Within r2SCAN meta-GGA, TiZn2Al (P4/mmm, No. 123) is found to have a product λ⟨ω²⟩ of EPC constant and mean square phonon frequency in r2SCAN, with any SOC correction of 116 meV² and an ωln of 22.7 meV.
Within r2SCAN meta-GGA, MgZr4C3 (R-3m, No. 166) is found to have a product λ⟨ω²⟩ of EPC constant and mean square phonon frequency in r2SCAN, with any SOC correction of 359 meV² and an Allen-Dynes logarithmic average frequency ωln (r2SCAN, any SOC correction included) of 31.8 meV.
PtGaSn (F-43m, No. 216) was studied in Eliashberg theory (on r2SCAN's linear response, with PBEsol's spin-orbit correction), where its product λ⟨ω²⟩ of EPC constant and mean square phonon frequency in r2SCAN, with any SOC correction equals 93 meV² and its Allen-Dynes logarithmic average frequency ωln (r2SCAN, any SOC correction included) equals 10.9 meV.
Within r2SCAN meta-GGA, ScZrN (P-6m2, No. 187) is found to have a product λ⟨ω²⟩ of EPC constant and mean square phonon frequency in r2SCAN, with any SOC correction of 157 meV² and an Allen-Dynes logarithmic average frequency ωln (r2SCAN, any SOC correction included) of 12.5 meV.
Y6Tl2N (Fm-3m, No. 225) was studied in Eliashberg theory (on r2SCAN's linear response, with PBEsol's spin-orbit correction), where its product λ⟨ω²⟩ of EPC constant and mean square phonon frequency in r2SCAN, with any SOC correction equals 205 meV² and its ωln equals 15.1 meV.
CaRhBi (Pnma, No. 62) was studied in Eliashberg theory (on r2SCAN's linear response, with PBEsol's spin-orbit correction), where its product λ⟨ω²⟩ of EPC constant and mean square phonon frequency in r2SCAN, with any SOC correction equals 57 meV² and its Allen-Dynes logarithmic average frequency ωln (r2SCAN, any SOC correction included) equals 8.8 meV.
Sr3Hg2In9 (Immm, No. 71) was studied in Eliashberg theory (on r2SCAN's linear response, with PBEsol's spin-orbit correction), where its product λ⟨ω²⟩ of EPC constant and mean square phonon frequency in r2SCAN, with any SOC correction equals 39 meV² and its Allen-Dynes logarithmic average frequency ωln (r2SCAN, any SOC correction included) equals 5.9 meV.
Within r2SCAN meta-GGA, Ni5InAl4 (P4/mmm) is found to have a product λ⟨ω²⟩ of EPC constant and mean square phonon frequency in r2SCAN, with any SOC correction of 147 meV² and an Allen-Dynes logarithmic average frequency ωln (r2SCAN, any SOC correction included) of 18.1 meV.